Simulation summary

BaPbZr2O6 (Cm); PBE0@PBE; calculated band gap 5.98 eV
MoRu₃ (Imm2), -0.75% uniaxial strain along [001]; DFT (PBEsol); calculated band gap 0.00 eV
VReIr₆ (P-6m2), +0.75% biaxial strain in the (10-10) plane; DFT (PBE); calculated band gap 0.00 eV
Cu₃Sb (Pmmn), on the lattice of Ni3Sb; SCAN; calculated band gap 0.00 eV
Ga₂Se₃ (P6₁22), at 4.5 GPa; HSE06@PBE; calculated band gap 2.00 eV [measured: Ga2Se3 (β, Cc) at ambient pressure: band gap 2.04 eV (77 K, indirect, electroabsorption)]
ordered Sn₀.₂₅Si₀.₂₅Ge₀.₅ (P3m1), +3% uniaxial strain along [1-100]; HSE06 hybrid DFT (remark: doubtful: the step to a band edge, which was taken from another method's bands, may not hold here); calculated band gap 0.00 eV
Ta₂NbSi₆ (C222), +6.75% shear strain between [100] and [001]; DFT (PBE); calculated band gap 0.00 eV
NaBiSe₂ (R-3m), on the lattice of AgBiSe2; r2SCAN meta-GGA; calculated band gap 1.37 eV
SnSi₅Ge₅C (Pm), +2% uniaxial strain along [100]; RPBE; calculated band gap 0.00 eV
MnFe₂Co₃Ni₆ (Pmm2), on the lattice of MnFe2Pt3Ni6; DFT (PBEsol); calculated band gap 0.00 eV
ordered ZnS₀.₆Se₀.₄ (R3m), +3% biaxial strain in the (10-10) plane; DFT-LDA; calculated band gap 1.05 eV
YInAlN₃ (P2₁), +1.2% shear strain between [100] and [010]; DFT (PBE); calculated band gap 1.95 eV
Ga4Te2SeS, sheet, -1% uniaxial strain along a shortest lattice vector; HSE06@PBE; calculated band gap 2.21 eV
Mn₃Sn (I4/mmm); DFT-LDA; calculated band gap 0.00 eV [measured: Mn3Sn (P63/mmc): band gap 0 eV (a metal, no gap)]
ordered Mg₀.₅Cd₀.₅S (P3m1), +1% uniaxial strain along [1-100], other dimensions held; r2SCAN meta-GGA; calculated band gap 2.44 eV
ordered Zr₀.₇₅Ti₀.₂₅O₂ (C222); r2SCANh; calculated band gap 4.27 eV
CoGe2 (Cmce), +1% biaxial strain in the (001) plane, other dimensions held; DFT (PBE); calculated band gap 0.00 eV [measured: unstrained CoGe2 (phase not stated): band gap 0 eV (metallic, no gap)]
cubic LaAlO₃ (Pm-3m); r2SCAN meta-GGA; calculated band gap 4.03 eV [measured: LaAlO3 (amorphous): band gap 5.6 eV]
GeSi5N8 (Pm); HSE06@PBE; calculated band gap 5.44 eV
Cu₂PI (P3m1); PBE+D3(BJ); calculated band gap 0.00 eV
Zn₁₀SSe₈Te (Cm), -2% biaxial strain in the (001) plane; PBE+D3(BJ); calculated band gap 1.05 eV
Ge₃ZrO₈ (P-4m2); GW (G₀W₀@PBE); calculated band gap 2.99 eV
ordered Si₀.₅Ge₀.₅ (Pmma); rSCAN; calculated band gap 0.53 eV [measured: Si0.5Ge0.5 (alloy, amorphous): optical gap 1.43 eV (film, hydrogenated a-Si,Ge:H, about 50 at.% Ge, magnetron sputtered, Tauc plot)]
HfRhGe (P-62m), -1.5% biaxial strain in the (10-10) plane; r2SCAN meta-GGA; calculated band gap 0.00 eV
Bi₂S₃, two-dimensional (2D) nanosheet, on the lattice of Bi2Se3; HSE06 hybrid DFT; calculated band gap 1.44 eV
β-Ge3N4 (P63/m), +1.5% uniaxial strain along [0001]; DFT (PBE); calculated band gap 1.51 eV
Ca₂Si₂Se₃Te₃ (Cm), on the lattice of Ca2Ge2Se3Te3; DFT (PBEsol); calculated band gap 0.00 eV
FeTi₂S₄ (C2/m); AM05; calculated band gap 0.00 eV
SnCdSe2, sheet; DFT (PBEsol); calculated band gap 0.88 eV
Re₃Pd₅ (Pmm2); DFT-LDA; calculated band gap 0.00 eV
RbNbO₃ (P4mm); GW (G₀W₀@LDA); calculated band gap 3.30 eV
inverse Heusler Mn₂RuSi; DFT (PBE) (remark: doubtful); calculated band gap 0.00 eV